Computed values

Formula; Symmetry; System; Functional; Remark; Unstable SFE with both in-plane and out-of-plane relaxation [mJ/m²]
SiC; P6₃mc; slip by 1/3[-1-123] on (11-22), between atomic planes 0.99 Å apart; HSE06 on r2SCAN geometries; not checked against measurements; 5217